First-principles data

1. α-quartz SiO2 (P3221), holes: PBEsol on HSE06 bands + SOC (remark: At their thermal speed the carriers would travel less than 0.5 nm between collisions, so transport in bands, which the calculation assumes, doesn't hold) charge-carrier drift mobility μ at a temperature of 300 K 1.8 cm²/(V s), μw (300 K) 63 cm²/(V s), diffusivity D (T = 300 K) 0.047 cm²/s, carrier momentum relaxation time τm at T = 300 K 4.7 fs, acoustic-mode share of the electrical resistance to the nearest 5 per cent 20, conductivity mass (300 K) 4.6 mₑ
2. GaCl2 (No. 52): r²SCAN+rVV10 nearest-neighbour bond length d(Ga–Cl) 2.19 Å
3. BaSb2O6 (No. 162), 300 K: r²SCAN Λ_median of heat-carrying phonons 26 nm, thermal-conductivity-weighted median phonon group velocity 2.7 km s⁻¹, median lifetime of the phonons responsible for heat conduction 12 ps
4. Mg3NiO4 (No. 65), 600 K: r²SCAN+U phonon frequency at which cumulative κ_lat reaches 50% of the total 106 cm^-1, phonon frequency at which cumulative κ_lat reaches 90% of the total 366 cm^-1
5. InAl2N3 (No. 36): r²SCAN ωLO,max 845 cm^-1
6. ordered HgSe0.25S0.75 (No. 31), holes in the valence band: r²SCAN + SOC (remark: The undoped crystal's own electrons and holes change the coefficient by 10 μV/K or more up to 10¹⁹ per cm³ at 300 K, up to 10²⁰ at 600 K and up to 10²⁰ at 900 K, and the second set's often at heavier doping and lower temperature too. Those values, of which some even have their sign reversed, hang on the overlap, and on giving electrons and holes the same relaxation time. r2SCAN can close a real gap) thermopower at 600 K for a doping level of 1e+18 cm⁻³ -55 μV K⁻¹, thermopower at 600 K for a doping level of 1e+19 cm⁻³ -7 μV K⁻¹, thermopower at 600 K for a doping level of 1e+20 cm⁻³ 194 μV K⁻¹, thermopower at 600 K for a doping level of 1e+21 cm⁻³ 95 μV K⁻¹
7. laffittite (AgHgAsS3), free carriers (electrons): HSE06 + SOC thermopower at 300 K for a doping level of 1e+18 cm⁻³ -438 μV K⁻¹, thermopower at 300 K for a doping level of 1e+19 cm⁻³ -244 μV K⁻¹, thermopower at 300 K for a doping level of 1e+20 cm⁻³ -81 μV K⁻¹, thermopower at 300 K for a doping level of 1e+21 cm⁻³ -29 μV K⁻¹
8. Zn2SnGeAs4 (No. 82): HSE06 + SOC σaa/τ at zero doping and T = 600 K 0.0010 ×10¹⁸ per Ω m s, σaa/τ at zero doping and T = 900 K 0.027 ×10¹⁸ per Ω m s, conductivity-to-relaxation-time ratio (undoped, c direction, 600 K) 0.0010 ×10¹⁸ per Ω m s, conductivity-to-relaxation-time ratio (undoped, c direction, 900 K) 0.025 ×10¹⁸ per Ω m s